amorphous SiO2 with 4.1 OH/nm², reaction C7H18NO2Si* + H* → C3H9N + C4H10O2Si* at a full inhibitor layer of (3-aminopropyl)triethoxysilane (bound by APTES + H* → SiC7H18NO2* + C2H6O; 1.4 per nm²), 1.45 nm² periodic slab model by r2SCAN+rVV10 (remark: one patch of a glass that a learned potential made; the saddle covers only part of the step; the slab has a lower form) → q_Bader of the reacting O atom at the transition state -1.52 e, q_Bader of the reacting H atom at the transition state 0.33 e, q_Bader of the reacting C atom at the transition state -0.71 e, q_Bader of the reacting Si atom at the transition state 3.25 e